1. Ta8Al in R-3: r2SCAN+D4, for the best-conducting or the mean polarisation (remark: above a zero of ε1 at 2.64 eV that is too damped to count) energy of the lowest plasmon for the best-conducting or the mean polarisation 21.22 eV
2. Pd5Te2 in C2/m: r2SCAN, for the best-conducting or the mean polarisation (remark: above a zero of ε1 at 5.01 eV that is too damped to count) energy of the lowest plasmon for the best-conducting or the mean polarisation 14.13 eV
3. ordered RhIn0.2Al0.8 in P4/mmm: r2SCAN, for the best-conducting or the mean polarisation (remark: above a zero of ε1 at 2.06 eV that is too damped to count) energy of the lowest plasmon for the best-conducting or the mean polarisation 19.34 eV
4. Ni4SiB in Pnma: r2SCAN, for the best-conducting or the mean polarisation (remark: above a zero of ε1 at 1.44 eV that is too damped to count) energy of the lowest plasmon for the best-conducting or the mean polarisation 16.82 eV
5. AlZr4N3 in P63/mmc: r2SCAN, for the best-conducting or the mean polarisation (remark: above a zero of ε1 at 0.35 eV that is too damped to count) energy of the lowest plasmon for the best-conducting or the mean polarisation 15.16 eV
6. Sr2Ir3Ga9 in C2/c: r2SCAN, for the best-conducting or the mean polarisation (remark: above a zero of ε1 at 1.89 eV that is too damped to count) energy of the lowest plasmon for the best-conducting or the mean polarisation 14.93 eV
7. Mg2Ni3Zn in R-3m: r2SCAN, for the best-conducting or the mean polarisation energy of the lowest plasmon for the best-conducting or the mean polarisation 12.48 eV
8. MoNi8 in I4/mmm, wavelength: 633, thickness: 10: PBEsol, for the best-conducting or the mean polarisation (remark: above a zero of ε1 at 0.61 eV that is too damped to count) energy of the lowest plasmon for the best-conducting or the mean polarisation 12.30 eV
9. NiCuAl in P4mm: r2SCAN, for the best-conducting or the mean polarisation (remark: above a zero of ε1 at 3.72 eV that is too damped to count) energy of the lowest plasmon for the best-conducting or the mean polarisation 16.63 eV
10. ScNb2C3 in P-3m1: r2SCAN, for the best-conducting or the mean polarisation (remark: above a zero of ε1 at 1.43 eV that is too damped to count) energy of the lowest plasmon for the best-conducting or the mean polarisation 21.92 eV
11. Ti8Al4CN3 in P-3m1: r2SCAN+rVV10, for the best-conducting or the mean polarisation (remark: above a zero of ε1 at 0.95 eV that is too damped to count) energy of the lowest plasmon for the best-conducting or the mean polarisation 16.14 eV
12. ScHf3N4 in Cmmm: r2SCAN, for the best-conducting or the mean polarisation energy of the lowest plasmon for the best-conducting or the mean polarisation 2.98 eV